Relaxed structures from a DFT study of As on Mg's site in MgZnSe2 (P-4m2)

They can include metastable forms and reference structures, such as a clean host or a free molecule. Learned potentials proposed many of the starting structures, and made any amorphous part.

A periodic cell (AsMg11Se24Zn12, charge +3), relaxed in r2SCAN+rVV10:
48
Lattice="-4.0806 -8.1612 -5.8158 4.0806 -8.1612 5.8158 -8.1612 4.0806 5.8158" pbc="T T T"
Zn -6.287 -6.185 -2.844
Se -2.094 -4.151 -1.569
Se -6.146 -4.117 -1.577
Se -2.086 -12.168 -1.53
Se -6.104 -8.185 -1.523
Se -2.04 -8.163 -1.481
Mg -4.134 -12.179 0.005
Mg -4.127 -4.142 -0.012
Mg -4.09 -8.186 0.054
Mg -8.108 -4.107 0.054
Se -0.015 -14.426 1.446
Se 0.003 -1.908 1.42
Se -8.112 -6.152 1.512
Se -4.065 -6.138 1.535
Se -4.115 -2.07 1.471
Se -8.131 -2.032 1.476
Se -4.106 -10.216 1.606
Se -0.003 -10.217 1.57
Se 0.037 -6.107 1.563
Zn -2.047 -10.187 2.943
Zn -6.167 -10.017 2.867
Zn -6.078 -6.092 2.918
Zn -2.038 -6.111 2.891
Zn -10.033 -2.122 2.94
Zn -6.122 -2.079 2.895
Zn -2.204 -2 2.922
Zn -10.024 -6.044 2.955
Se -2.009 -4.04 4.213
Se -6.099 -8.116 4.327
Se -1.956 -8.139 4.273
Se -6.124 -4.074 4.287
Se -6.116 -0.046 4.292
Se -6.256 -12.244 4.367
Se 2.152 -8.165 4.367
Mg -4.056 -4.063 5.745
Mg -8.184 -0.081 5.727
Mg -8.169 -8.096 5.751
Mg -4.013 -8.146 5.78
Mg -8.121 -4.083 5.847
Mg -4.075 -0.022 5.809
Mg -0.044 -8.131 5.917
Se -4.081 -6.095 7.304
Se -4.071 -2.061 7.334
Se -0.076 -6.055 7.366
Zn -6.082 -6.279 8.632
Zn -2.124 -6.274 8.69
Zn -6.065 -1.874 8.667
As -4.086 -4.08 11.616

A periodic cell (AsMg11Se24Zn12, charge +1), relaxed in r2SCAN+rVV10:
48
Lattice="-4.0806 -8.1612 -5.8158 4.0806 -8.1612 5.8158 -8.1612 4.0806 5.8158" pbc="T T T"
Zn -6.18 -6.115 -2.863
Se -2.044 -12.22 -1.516
Se -6.113 -8.154 -1.515
Se -2.04 -8.148 -1.507
Se -6.142 -4.066 -1.517
Se -2.056 -4.072 -1.509
As 0.008 -16.301 0.014
Mg -4.089 -12.222 0.003
Mg -8.157 -8.155 -0.001
Mg -4.078 -8.16 0.02
Mg -8.157 -4.072 0.039
Mg -4.102 -4.086 0.01
Se -4.074 -10.201 1.542
Se 0.001 -10.18 1.549
Se -8.154 -6.123 1.525
Se -4.077 -6.117 1.529
Se 0.012 -6.104 1.54
Se -8.165 -2.021 1.526
Se -4.096 -2.039 1.519
Se -0.012 -14.211 1.569
Se -0.009 -2.061 1.556
Zn -2.04 -10.183 2.926
Zn -6.125 -10.136 2.884
Zn -10.15 -6.094 2.936
Zn -6.109 -6.109 2.909
Zn -2.041 -6.107 2.905
Zn -10.161 -2.036 2.942
Zn -6.129 -2.048 2.913
Zn -2.104 -2.023 2.932
Se -6.105 -12.234 4.254
Se -6.112 -8.144 4.3
Se -2.018 -8.142 4.292
Se 2.033 -8.148 4.261
Se -6.127 -4.078 4.293
Se -2.033 -4.068 4.283
Se -6.117 -0.006 4.296
Mg -4.063 -8.155 5.806
Mg -0.011 -8.152 5.847
Mg -8.156 -8.103 5.796
Mg -8.15 -4.064 5.829
Mg -4.08 -4.074 5.796
Mg -8.16 -0.017 5.792
Se -4.079 -6.111 7.326
Se -0.01 -6.101 7.344
Se -4.07 -2.039 7.328
Zn -6.102 -6.164 8.696
Zn -2.057 -6.176 8.698
Zn -6.093 -1.971 8.694

A periodic cell (AsMg11Se24Zn12, charge -1), relaxed in r2SCAN+rVV10 with forces of up to 0.19 eV/Å left:
48
Lattice="-4.0806 -8.1612 -5.8158 4.0806 -8.1612 5.8158 -8.1612 4.0806 5.8158" pbc="T T T"
Zn -6.241 -6.028 -2.822
Zn -1.969 -6.048 -2.798
Se -2.007 -12.337 -1.501
Se -1.995 -8.151 -1.499
Se -6.136 -8.143 -1.533
Se -2.067 -3.988 -1.458
Se -6.328 -4.04 -1.389
Mg 0.017 -8.167 0.036
Mg -4.068 -8.138 -0.041
Mg -4.178 -4.064 -0.027
Mg -8.63 -4.068 0.186
As -11.465 -4.002 0.463
Se -4.072 -10.191 1.44
Se -0.069 -10.246 1.496
Se -4.09 -6.112 1.505
Se -0.012 -6.068 1.468
Se -4.089 -2.019 1.505
Se -8.148 -6.163 1.565
Se -8.148 -1.988 1.573
Se 0.082 -2.075 1.675
Se 0.003 -14.121 1.8
Zn -6.162 -10.201 2.745
Zn -2.092 -10.264 2.927
Zn 1.967 -10.147 2.883
Zn -6.105 -6.151 2.913
Zn 2.003 -6.216 2.893
Zn -2.031 -6.122 2.859
Zn -6.101 -2.029 2.913
Zn -2.071 -2.011 2.888
Zn -10.118 -6.175 3.022
Se -6.026 -12.298 3.931
Se -6.13 -8.234 4.248
Se -2.031 -8.165 4.235
Se 2.11 -8.188 4.221
Se -6.125 -4.094 4.275
Se -2.034 -4.081 4.251
Se -6.136 0.037 4.256
Mg -4.07 -8.216 5.745
Mg 0.092 -8.197 5.674
Mg -8.142 -8.235 5.826
Mg -4.071 -4.101 5.78
Mg 0.008 -4.107 5.786
Mg -4.103 0.03 5.782
Mg -8.162 0.093 5.799
Se -4.167 -6.178 7.231
Se 0.014 -6.185 7.248
Se -4.141 -2.03 7.244
Zn -2.092 -6.207 8.52

A periodic cell (AsMg11Se24Zn12, atomic moments summing to 0.5 μB), relaxed in r2SCAN+rVV10 with forces of up to 0.11 eV/Å left:
48
Lattice="-4.0806 -8.1612 -5.8158 4.0806 -8.1612 5.8158 -8.1612 4.0806 5.8158" pbc="T T T"
Zn -6.25 -6.087 -2.859
Zn -2.025 -6.073 -2.85
Zn -2.008 -10.226 -2.848
Se -2.023 -12.276 -1.508
Se -6.153 -8.15 -1.527
Se -2.036 -8.149 -1.526
Se -6.167 -4.051 -1.5
Se -2.051 -4.037 -1.489
Mg -0.005 -8.158 0.018
Mg -4.089 -8.143 -0.028
Mg -8.252 -4.079 -0.012
Mg -4.112 -4.083 0.001
As -11.675 -4.065 0.39
Se -4.058 -10.188 1.473
Se 0.009 -10.2 1.537
Se -8.192 -6.122 1.51
Se -4.092 -6.123 1.52
Se 0.014 -6.116 1.539
Se -8.212 -2.035 1.505
Se -4.126 -2.03 1.504
Se -0.049 -14.144 1.679
Se -0.033 -2.144 1.66
Zn -6.136 -10.167 2.782
Zn -2.043 -10.197 2.895
Zn 2.054 -10.148 2.936
Zn 2.058 -6.181 2.944
Zn -6.143 -6.127 2.886
Zn -2.041 -6.124 2.892
Zn -6.168 -2.055 2.875
Zn -2.158 -2.04 2.942
Se -6.018 -12.264 4.048
Se -6.129 -8.187 4.245
Se -6.153 -0.001 4.248
Se -2.012 -8.161 4.271
Se 2.185 -8.169 4.331
Se -6.154 -4.087 4.264
Se -2.062 -4.091 4.286
Mg 0.088 -8.186 5.734
Mg -4.076 -8.185 5.758
Mg -8.143 -8.141 5.803
Mg -4.112 -4.094 5.788
Mg -0.004 -4.081 5.792
Mg -8.163 -0.011 5.805
Mg -4.126 0.008 5.79
Se -4.127 -6.153 7.276
Se -0.008 -6.153 7.269
Se -4.118 -2.038 7.285
Zn -2.072 -6.194 8.59

A periodic cell (AsMg11Se24Zn12, charge +2, atomic moments summing to 0.7 μB), relaxed in r2SCAN+rVV10:
48
Lattice="-4.0806 -8.1612 -5.8158 4.0806 -8.1612 5.8158 -8.1612 4.0806 5.8158" pbc="T T T"
Zn -6.214 -6.149 -2.874
Se -6.141 -4.094 -1.556
Se -2.067 -12.191 -1.529
Se -6.108 -8.165 -1.523
Se -2.041 -8.157 -1.494
Se -2.079 -4.116 -1.543
Mg -4.112 -12.2 -0.001
Mg -4.085 -8.176 0.036
Mg -8.13 -4.096 0.043
Mg -4.119 -4.113 -0.001
Se -0.009 -14.301 1.511
Se -8.133 -6.141 1.514
Se -4.073 -6.128 1.527
Se -4.108 -2.052 1.49
Se -8.146 -2.032 1.497
Se -0.002 -2 1.491
Se -4.092 -10.212 1.575
Se 0.007 -10.193 1.558
Se 0.027 -6.106 1.55
Zn -2.04 -10.184 2.929
Zn -6.15 -10.09 2.883
Zn -10.099 -6.068 2.931
Zn -6.095 -6.108 2.911
Zn -2.04 -6.108 2.892
Zn -10.11 -2.082 2.928
Zn -6.126 -2.067 2.902
Zn -2.142 -2.006 2.911
Se -2.018 -4.05 4.239
Se -6.162 -12.237 4.301
Se 2.072 -8.156 4.298
Se -6.105 -8.133 4.314
Se -1.989 -8.14 4.28
Se -6.125 -4.082 4.286
Se -6.119 -0.027 4.29
Mg -4.038 -8.154 5.793
Mg -8.163 -8.091 5.77
Mg -8.133 -4.07 5.831
Mg -4.066 -4.067 5.762
Mg -8.172 -0.05 5.756
Mg -4.078 -0.009 5.804
Mg -0.03 -8.139 5.879
Se -4.077 -6.103 7.307
Se -4.07 -2.05 7.324
Se -0.044 -6.074 7.354
Zn -6.083 -6.212 8.672
Zn -2.092 -6.215 8.699
Zn -6.075 -1.936 8.687
As -4.081 -4.075 11.621

A periodic cell (AsMg11Se24Zn12, charge -1), relaxed in r2SCAN+rVV10 with forces of up to 0.12 eV/Å left:
48
Lattice="-4.0806 -8.1612 -5.8158 4.0806 -8.1612 5.8158 -8.1612 4.0806 5.8158" pbc="T T T"
Zn -6.334 -6.028 -2.846
Se -2.02 -4.162 -1.624
Se -2.022 -12.371 -1.53
Se -1.994 -8.246 -1.498
Se -6.144 -8.117 -1.542
Se -6.231 -4.005 -1.46
Mg -4.041 -4.054 -0.126
Mg -4.075 -8.118 -0.048
Mg -8.334 -4.039 0.06
As -11.534 -3.837 0.524
Se -4.089 -10.172 1.459
Se -0.047 -10.134 1.475
Se -8.15 -6.127 1.532
Se -4.078 -6.076 1.47
Se 0.017 -5.999 1.45
Se -8.042 -1.973 1.494
Se -4.034 -2.02 1.452
Se 0.1 -2.003 1.603
Se -0.145 -13.922 1.803
Zn -10.193 -2.592 2.467
Zn -6.145 -10.198 2.818
Zn -2.011 -6.085 2.821
Zn -2.068 -10.193 2.882
Zn 1.959 -10.231 2.944
Zn 2.02 -6.268 2.88
Zn -6.094 -6.121 2.876
Zn -6.03 -2.014 2.877
Zn -2.043 -1.968 2.857
Zn -10.124 -6.24 3.002
Se -6.014 -12.287 4.064
Se 2.132 -8.221 4.239
Se -2.022 -8.112 4.215
Se -6.091 -4.066 4.246
Se -2.016 -4.037 4.217
Se -6.127 -8.187 4.25
Se -6.111 0.033 4.25
Mg -4.055 -8.151 5.739
Mg 0.095 -8.168 5.67
Mg -8.212 0.14 5.707
Mg -8.166 -8.11 5.796
Mg -4.045 -4.079 5.763
Mg 0.007 -4.074 5.779
Mg -8.111 -3.997 5.813
Mg -4.099 0.022 5.798
Se -4.169 -6.129 7.246
Se -0.065 -6.15 7.246
Se -4.103 -2.036 7.274
Zn -2.131 -6.181 8.566

A periodic cell (AsMg23Se48Zn24, charge +3), relaxed in r2SCAN+rVV10:
96
Lattice="0 8.1612 11.6317 8.1612 -12.2419 0 8.1612 12.2419 0" pbc="T T T"
Mg 8.152 -4.098 0.008
Mg 8.159 0.008 0.007
As 16.314 -0.003 0
Mg 4.109 4.117 -0.001
Mg 8.157 4.117 0.025
Mg 12.209 4.116 0.003
Mg 4.134 0.002 0.076
Mg 12.185 0.005 0.083
Se 8.158 -10.342 1.453
Se 8.158 -6.165 1.526
Se 4.123 -2.056 1.514
Se 12.194 -2.056 1.514
Se 8.159 -2.045 1.516
Se 4.126 2.064 1.509
Se 8.158 2.058 1.526
Se 12.191 2.066 1.517
Se 4.083 6.131 1.531
Se 12.235 6.131 1.533
Se 8.157 6.189 1.537
Se 8.158 10.337 1.453
Zn 6.112 -6.117 2.885
Zn 10.206 -6.116 2.883
Zn 6.163 -2.037 2.93
Zn 10.156 -2.036 2.93
Zn 6.157 2.059 2.94
Zn 10.157 2.062 2.94
Zn 6.113 6.124 2.904
Zn 10.204 6.125 2.901
Zn 2.226 1.994 2.979
Zn 14.087 1.991 2.992
Zn 5.94 10.242 2.978
Zn 10.384 10.242 2.988
Se 2.014 4.058 4.244
Se 14.296 4.059 4.248
Se 6.113 -4.092 4.278
Se 10.201 -4.092 4.277
Se 2.043 -0.002 4.336
Se 6.109 0.003 4.29
Se 10.207 0.004 4.29
Se 14.274 -0.009 4.34
Se 6.107 4.108 4.301
Se 10.2 4.11 4.3
Se 6.14 8.195 4.266
Se 10.173 8.193 4.266
Mg 8.157 -4.075 5.771
Mg 8.158 0.028 5.788
Mg 4.056 4.093 5.809
Mg 8.153 4.097 5.818
Mg 12.248 4.094 5.808
Mg 4.072 8.174 5.796
Mg 8.156 8.184 5.831
Mg 12.238 8.176 5.794
Mg 8.156 16.288 5.79
Mg 4.115 -0.01 5.863
Mg 12.199 -0.013 5.865
Mg 8.16 12.245 5.872
Se 8.156 -6.119 7.303
Se 8.162 -2.042 7.319
Se 8.157 2.044 7.327
Se 4.074 2.056 7.333
Se 12.236 2.055 7.331
Se 8.158 6.14 7.338
Se 4.059 6.153 7.359
Se 12.245 6.154 7.356
Se 4.066 10.166 7.393
Se 8.162 10.202 7.366
Se 12.256 10.17 7.392
Se 8.157 14.298 7.353
Zn 14.3 5.943 8.631
Zn 2.003 5.95 8.648
Zn 6.158 -1.851 8.661
Zn 10.165 -1.851 8.662
Zn 6.122 2.095 8.689
Zn 10.191 2.097 8.689
Zn 6.131 6.116 8.726
Zn 10.18 6.118 8.735
Zn 6.104 14.248 8.702
Zn 10.206 14.248 8.704
Zn 6.137 10.214 8.756
Zn 10.188 10.216 8.757
Se 6.095 0.059 10.118
Se 10.221 0.058 10.118
Se 2.058 4.047 10.117
Se 14.25 4.048 10.112
Se 6.128 4.091 10.101
Se 10.18 4.09 10.104
Se 6.093 8.158 10.105
Se 10.229 8.162 10.109
Se 6.134 12.25 10.113
Se 10.184 12.25 10.117
Se 1.907 8.163 10.181
Se 14.408 8.167 10.181
Mg 8.152 16.287 11.546
Mg 8.157 0.042 11.555
Mg 4.109 4.061 11.627
Mg 12.201 4.062 11.625

A periodic cell (AsMg23Se48Zn24, charge +1), relaxed in r2SCAN+rVV10:
96
Lattice="0 8.1612 11.6317 8.1612 -12.2419 0 8.1612 12.2419 0" pbc="T T T"
As 8.156 -12.232 0.005
Mg 4.089 -4.086 -0.001
Mg 8.159 -4.073 0.002
Mg 4.101 0.004 0.027
Mg 8.159 0.007 0.002
Mg 12.214 0.003 0.026
Mg 8.16 4.086 0.002
Se 8.161 -6.12 1.528
Se 4.082 -2.042 1.521
Se 8.16 -2.035 1.525
Se 12.236 -2.043 1.52
Se 4.081 2.049 1.522
Se 8.16 2.047 1.526
Se 12.236 2.05 1.521
Se 4.081 6.124 1.526
Se 8.161 6.132 1.527
Se 12.241 6.124 1.528
Se 8.161 -10.149 1.579
Se 8.162 10.167 1.566
Zn 6.118 -6.116 2.901
Zn 10.204 -6.114 2.899
Zn 6.128 -2.038 2.911
Zn 10.191 -2.037 2.912
Zn 2.099 2.044 2.946
Zn 6.127 2.043 2.911
Zn 10.192 2.044 2.913
Zn 14.22 2.043 2.943
Zn 6.119 6.119 2.903
Zn 10.203 6.12 2.903
Zn 6.059 10.207 2.94
Zn 10.26 10.209 2.943
Se 6.115 -4.079 4.285
Se 10.204 -4.079 4.286
Se 2.034 0.003 4.298
Se 6.111 0.001 4.288
Se 10.205 0.002 4.289
Se 14.283 0.001 4.295
Se 2.041 4.09 4.289
Se 6.117 4.085 4.286
Se 10.2 4.086 4.287
Se 14.277 4.088 4.289
Se 6.122 8.163 4.288
Se 10.196 8.163 4.288
Mg 8.159 -4.076 5.797
Mg 4.084 0.005 5.824
Mg 8.157 0.018 5.801
Mg 12.232 0.006 5.823
Mg 4.085 4.082 5.816
Mg 8.157 4.088 5.814
Mg 12.232 4.085 5.818
Mg 4.075 8.163 5.814
Mg 8.158 8.165 5.823
Mg 12.243 8.166 5.812
Mg 8.156 12.242 5.833
Mg 8.158 16.313 5.808
Se 8.16 -6.117 7.33
Se 8.162 -2.035 7.33
Se 4.078 2.045 7.343
Se 8.16 2.044 7.338
Se 12.243 2.047 7.343
Se 4.079 6.125 7.347
Se 8.16 6.124 7.345
Se 12.241 6.131 7.347
Se 4.084 10.201 7.347
Se 8.162 10.202 7.348
Se 12.24 10.201 7.347
Se 8.161 14.288 7.343
Zn 6.13 -1.971 8.687
Zn 10.196 -1.972 8.686
Zn 6.122 2.055 8.712
Zn 10.2 2.055 8.712
Zn 2.033 6.058 8.687
Zn 6.125 6.12 8.729
Zn 10.196 6.12 8.728
Zn 14.288 6.058 8.686
Zn 6.126 10.205 8.734
Zn 10.198 10.205 8.732
Zn 6.12 14.274 8.717
Zn 10.201 14.274 8.717
Se 6.115 0.012 10.108
Se 10.206 0.011 10.107
Se 2.045 4.077 10.109
Se 6.122 4.082 10.105
Se 10.196 4.082 10.104
Se 14.274 4.077 10.108
Se 2.06 8.164 10.06
Se 6.113 8.162 10.108
Se 10.206 8.163 10.107
Se 14.257 8.161 10.059
Se 6.123 12.245 10.105
Se 10.198 12.245 10.105
Mg 8.161 0.039 11.604
Mg 12.228 4.075 11.629
Mg 4.089 12.253 11.63
Mg 12.231 12.254 11.63
Mg 8.159 16.295 11.602

A periodic cell (AsMg23Se48Zn24, charge -1), relaxed in r2SCAN+rVV10:
96
Lattice="0 8.1612 11.6317 8.1612 -12.2419 0 8.1612 12.2419 0" pbc="T T T"
Mg 4.037 -4.088 0.007
Mg 8.124 -4.091 0.029
Mg 12.216 -4.076 0.004
Mg 4.038 4.082 0.004
Mg 3.62 -0.002 0.195
As 0.745 0.038 0.436
Se 8.127 -6.139 1.536
Se 8.145 -2.035 1.534
Se 12.225 -2.02 1.506
Se 12.213 2.015 1.504
Se 8.147 2.05 1.509
Se 4.041 6.127 1.531
Se 12.194 6.11 1.533
Se 8.135 6.156 1.503
Se 4.085 -2.097 1.584
Se 4.078 2.093 1.582
Se 8.189 -10.053 1.734
Se 8.217 10.113 1.674
Zn 6.076 -6.129 2.919
Zn 10.168 -6.115 2.931
Zn 6.124 -2.052 2.934
Zn 10.197 -2.029 2.894
Zn 10.181 2.037 2.889
Zn 14.212 2.04 2.924
Zn 6.129 2.061 2.902
Zn 6.098 6.139 2.889
Zn 10.154 6.113 2.921
Zn 6.079 10.217 2.9
Zn 2.092 2.082 3.02
Zn 10.259 10.15 3.013
Se 6.091 -4.099 4.308
Se 10.18 -4.064 4.292
Se 6.095 0.017 4.283
Se 10.185 0.007 4.283
Se 14.275 0 4.295
Se 6.137 4.103 4.283
Se 10.146 4.067 4.29
Se 14.199 4.081 4.314
Se 6.098 8.165 4.286
Se 10.195 12.234 4.343
Se 2.051 4.142 4.382
Se 10.179 8.094 4.371
Mg 8.139 -4.088 5.821
Mg 4.077 -0.009 5.842
Mg 8.133 0.027 5.796
Mg 12.23 0.019 5.803
Mg 16.261 4.045 5.795
Mg 4.122 4.064 5.826
Mg 12.165 4.069 5.834
Mg 8.114 8.142 5.849
Mg 4.06 8.158 5.814
Mg 8.132 4.104 5.857
Mg 12.226 8.129 5.86
Mg 8.141 12.207 5.852
Se 8.051 -6.163 7.287
Se 8.071 -2.012 7.288
Se 4.092 6.096 7.31
Se 4.083 10.225 7.3
Se 12.183 10.189 7.341
Se 4.072 2.034 7.36
Se 8.135 2.047 7.354
Se 12.21 2.031 7.358
Se 8.075 6.125 7.401
Se 12.159 6.088 7.353
Se 8.083 10.171 7.386
Se 8.127 14.265 7.353
Zn 10.142 -2.011 8.591
Zn 1.972 6.045 8.569
Zn 10.169 2.033 8.746
Zn 10.137 6.122 8.744
Zn 10.152 10.17 8.727
Zn 6.09 14.279 8.748
Zn 10.176 14.27 8.73
Zn 6.054 -2.15 8.751
Zn 6.102 2.027 8.753
Zn 6.037 6.188 8.821
Zn 14.194 6.19 8.75
Zn 6.042 10.122 8.803
Se 2.134 8.133 9.77
Se 6.095 -0.034 10.1
Se 10.168 -0.032 10.089
Se 2.013 4.086 10.079
Se 6.087 4.077 10.13
Se 10.161 4.07 10.131
Se 14.243 4.087 10.101
Se 10.132 8.149 10.129
Se 14.305 8.138 10.11
Se 6.079 12.229 10.117
Se 10.172 12.228 10.105
Se 5.909 8.163 10.269
Mg 12.269 8.158 11.543
Mg 8.129 -0.033 11.626
Mg 8.058 8.161 11.622
Mg 12.222 12.234 11.628
Mg 8.128 12.262 11.628
Mg 8.13 16.375 11.599

A periodic cell (AsMg23Se48Zn24, atomic moments summing to 0.5 μB), relaxed in r2SCAN+rVV10:
96
Lattice="0 8.1612 11.6317 8.1612 -12.2419 0 8.1612 12.2419 0" pbc="T T T"
Mg 8.152 -4.08 0.003
As 0.548 0.01 0.401
Se 8.159 -6.128 1.524
Se 4.05 -2.041 1.521
Se 8.145 -2.034 1.518
Se 12.217 -2.031 1.507
Se 4.049 2.039 1.523
Se 8.148 2.044 1.512
Se 12.213 2.032 1.507
Se 4.078 6.117 1.521
Se 8.165 6.134 1.522
Se 12.228 6.121 1.517
Se 8.131 -10.065 1.679
Se 8.139 10.085 1.665
Zn 6.108 -6.11 2.892
Zn 10.202 -6.11 2.902
Zn 6.103 -2.032 2.889
Zn 10.184 -2.026 2.893
Zn 6.108 2.039 2.883
Zn 10.183 2.045 2.893
Zn 6.119 6.119 2.898
Zn 10.2 6.113 2.914
Zn 6.019 10.196 2.949
Zn 2.07 2.075 2.984
Zn 14.174 2.057 2.952
Zn 10.237 10.171 2.982
Se 6.107 -4.072 4.274
Se 10.197 -4.068 4.276
Se 2.035 -0.001 4.313
Se 6.095 0.007 4.272
Se 10.186 0.01 4.279
Se 14.271 0.005 4.296
Se 2.051 4.12 4.33
Se 6.129 4.074 4.271
Se 10.193 4.075 4.292
Se 14.245 4.102 4.302
Se 6.11 8.146 4.302
Se 10.212 8.126 4.334
Mg 8.153 -4.075 5.794
Mg 4.081 -0.015 5.836
Mg 8.136 0.016 5.795
Mg 12.222 0.024 5.808
Mg 4.11 4.063 5.815
Mg 8.153 4.083 5.82
Mg 12.216 4.102 5.843
Mg 16.297 4.072 5.808
Mg 4.063 8.153 5.816
Mg 8.152 8.153 5.832
Mg 12.257 8.152 5.845
Mg 8.149 12.233 5.832
Se 8.132 -6.125 7.307
Se 8.137 -2.026 7.305
Se 4.081 2.032 7.348
Se 8.154 2.041 7.343
Se 12.233 2.047 7.349
Se 4.11 6.1 7.32
Se 4.107 10.219 7.307
Se 8.152 14.281 7.341
Se 8.158 6.115 7.357
Se 12.244 6.127 7.372
Se 8.162 10.194 7.35
Se 12.25 10.192 7.357
Zn 10.196 -1.998 8.626
Zn 2.031 6.065 8.622
Zn 6.119 2.032 8.734
Zn 10.193 2.04 8.729
Zn 6.12 6.123 8.743
Zn 10.201 6.126 8.738
Zn 6.12 10.194 8.731
Zn 10.208 10.189 8.729
Zn 6.115 14.287 8.73
Zn 10.196 14.275 8.721
Zn 6.132 -2.105 8.759
Zn 14.291 6.186 8.762
Se 2.145 8.155 9.901
Se 6.113 -0.015 10.097
Se 10.198 -0.017 10.094
Se 2.032 4.087 10.088
Se 6.112 4.075 10.114
Se 10.192 4.076 10.114
Se 14.272 4.091 10.096
Se 6.114 8.163 10.12
Se 10.223 8.161 10.121
Se 6.114 12.242 10.106
Se 10.196 12.239 10.104
Se 14.42 8.162 10.168
Mg 8.15 0.011 11.6
Mg 4.064 4.081 11.625
Mg 12.241 4.077 11.627
Mg 4.029 8.161 11.618
Mg 8.168 8.165 11.621
Mg 12.325 8.162 11.583
Mg 4.073 12.238 11.626
Mg 8.156 12.249 11.628
Mg 12.24 12.241 11.625
Mg 8.148 16.317 11.597

A periodic cell (AsMg23Se48Zn24, charge +2, atomic moments summing to 0.7 μB), relaxed in r2SCAN+rVV10:
96
Lattice="0 8.1612 11.6317 8.1612 -12.2419 0 8.1612 12.2419 0" pbc="T T T"
Mg 8.157 -4.084 0.005
Mg 8.16 0.009 0.009
Mg 4.101 4.099 0.001
Mg 8.16 4.097 0.012
Mg 12.22 4.103 0.001
Mg 4.129 0.001 0.055
Mg 12.189 0.006 0.056
Se 8.161 -10.233 1.529
Se 8.16 -6.144 1.528
Se 4.103 -2.052 1.517
Se 12.219 -2.051 1.515
Se 8.161 -2.041 1.522
Se 4.1 2.054 1.521
Se 8.159 2.055 1.531
Se 12.22 2.057 1.522
Se 4.082 6.125 1.53
Se 12.241 6.125 1.533
Se 8.159 6.159 1.532
Se 8.161 10.24 1.511
Zn 6.117 -6.116 2.898
Zn 10.205 -6.116 2.894
Zn 6.147 -2.038 2.922
Zn 10.176 -2.037 2.922
Zn 6.141 2.048 2.932
Zn 10.176 2.052 2.931
Zn 6.115 6.121 2.905
Zn 10.204 6.124 2.903
Zn 6.011 10.225 2.942
Zn 10.313 10.227 2.947
Zn 2.15 2.015 2.954
Zn 14.171 2.015 2.954
Se 6.114 -4.085 4.286
Se 10.207 -4.086 4.284
Se 2.041 -0.004 4.311
Se 6.112 -0.001 4.293
Se 10.208 0.001 4.292
Se 14.279 -0.007 4.309
Se 2.027 4.07 4.263
Se 6.111 4.097 4.293
Se 10.203 4.1 4.293
Se 14.291 4.069 4.266
Se 6.133 8.183 4.27
Se 10.184 8.183 4.27
Mg 8.16 -4.078 5.789
Mg 4.103 -0.001 5.845
Mg 8.16 0.024 5.801
Mg 12.217 -0.003 5.843
Mg 4.07 4.083 5.815
Mg 8.157 4.09 5.817
Mg 12.244 4.084 5.814
Mg 4.078 8.169 5.806
Mg 8.158 8.173 5.824
Mg 12.239 8.171 5.804
Mg 8.158 12.241 5.846
Mg 8.159 16.297 5.8
Se 8.158 -6.122 7.322
Se 8.164 -2.042 7.332
Se 4.075 2.049 7.344
Se 8.16 2.043 7.339
Se 12.244 2.048 7.343
Se 8.159 6.131 7.342
Se 8.16 14.289 7.345
Se 4.065 6.138 7.355
Se 12.251 6.14 7.355
Se 4.075 10.183 7.375
Se 8.162 10.203 7.355
Se 12.25 10.185 7.375
Zn 6.146 -1.931 8.684
Zn 10.181 -1.926 8.685
Zn 6.122 2.066 8.706
Zn 10.198 2.068 8.704
Zn 2.015 6.015 8.677
Zn 14.298 6.01 8.674
Zn 6.127 6.116 8.726
Zn 10.191 6.117 8.729
Zn 6.133 10.209 8.746
Zn 10.193 10.211 8.745
Zn 6.117 14.26 8.712
Zn 10.202 14.262 8.713
Se 6.107 0.022 10.115
Se 10.215 0.025 10.116
Se 2.053 4.066 10.112
Se 6.126 4.083 10.102
Se 10.19 4.084 10.103
Se 14.263 4.065 10.111
Se 2.006 8.16 10.116
Se 6.105 8.158 10.105
Se 10.215 8.161 10.105
Se 14.311 8.158 10.117
Se 6.128 12.246 10.11
Se 10.193 12.248 10.111
As 8.158 -4.077 11.63
Mg 8.16 0.044 11.581
Mg 4.103 4.064 11.628
Mg 12.212 4.065 11.627
Mg 8.157 16.283 11.573

A periodic cell (AsMg11Se24Zn12, charge +3), relaxed in HSE06 with forces of up to 0.11 eV/Å left:
48
Lattice="-4.0806 -8.1612 -5.8158 4.0806 -8.1612 5.8158 -8.1612 4.0806 5.8158" pbc="T T T"
Zn -6.288 -6.186 -2.848
Se -2.096 -4.162 -1.561
Se -6.152 -4.12 -1.569
Se -2.089 -12.165 -1.525
Se -6.102 -8.181 -1.51
Se -2.04 -8.166 -1.468
Mg -4.131 -12.18 0.005
Mg -4.129 -4.142 -0.012
As -0.009 -0.016 -0.009
Mg -4.087 -8.186 0.06
Mg -8.112 -4.104 0.062
Se -0.012 -14.44 1.402
Se 0.001 -1.904 1.403
Se -8.112 -6.153 1.503
Se -4.065 -6.136 1.527
Se -4.116 -2.07 1.462
Se -8.128 -2.026 1.471
Se -4.105 -10.22 1.599
Se 0.008 -10.215 1.563
Se 0.035 -6.1 1.551
Zn -2.043 -10.189 2.938
Zn -6.166 -10.01 2.866
Zn -6.078 -6.096 2.916
Zn -2.038 -6.112 2.892
Zn -10.034 -2.131 2.939
Zn -6.119 -2.081 2.899
Zn -2.209 -1.998 2.928
Zn -10.021 -6.043 2.956
Se -2.006 -4.041 4.222
Se -6.102 -8.113 4.338
Se -1.952 -8.142 4.282
Se -6.128 -4.08 4.295
Se -6.114 -0.045 4.299
Se -6.278 -12.234 4.395
Se 2.178 -8.154 4.389
Mg -8.172 -8.091 5.746
Mg -4.057 -4.063 5.738
Mg -8.182 -0.077 5.721
Mg -4.014 -8.144 5.776
Mg -4.076 -0.025 5.81
Mg -0.037 -8.129 5.92
Mg -8.12 -4.08 5.85
Se -4.084 -6.091 7.289
Se -4.069 -2.066 7.325
Se -0.084 -6.051 7.364
Zn -6.075 -6.288 8.637
Zn -2.133 -6.271 8.691
Zn -6.068 -1.867 8.659
